Calculated properties

Compound	Symmetry	System	Method	Result
AlPtCoTi	Pmmm	-2.4% equibiaxial strain in (001), other strain components zero	GGA-PBEsol	DOS near EF (about ±0.2 eV) 0.752 states/eV per atom; avg. Fermi velocity vF 3.195 10⁵ m/s; spin polarization ratio near the Fermi energy 23.50 %; max. atomic spin moment ms 0.747 Bohr magnetons
ZnNi2TiSr	Amm2	-2% (001) biaxial strain	optB86b-vdW	DOS near EF (about ±0.2 eV) 0.805 states/eV per atom
PbGe2ZrTe5	P3m1	-	rev-vdW-DF2	DOS near EF (about ±0.2 eV) 0.237 states/eV per atom
Pb2SiC	P-6m2	-	LDA	DOS near EF (about ±0.2 eV) 0.778 states/eV per atom; avg. Fermi velocity vF 3.923 10⁵ m/s
W6Mo	Fmmm	-2% biaxial strain in the (010) plane	r²SCAN	DOS near EF (about ±0.2 eV) 0.434 states/eV per atom; total energy per atom referenced to zero strain 23.63 meV atom⁻¹; average in-plane normal stress (+ tensile, − compressive) -12.37 GPa
WMoNi2	Pmm2	+0.8% biaxial strain in the (100) plane	GGA-PBEsol	DOS near EF (about ±0.2 eV) 0.850 states/eV per atom; total energy per atom referenced to zero strain 2.327 meV atom⁻¹; average in-plane normal stress (+ tensile, − compressive) 3.828 GPa
MoW3	R-3m	-	r²SCAN	DOS near EF (about ±0.2 eV) 0.436 states/eV per atom; avg. Fermi velocity vF 8.258 10⁵ m/s
VAlPb2O6	P4/mmm	at 4 GPa	GGA-PBE	DOS near EF (about ±0.2 eV) 0.073 states/eV per atom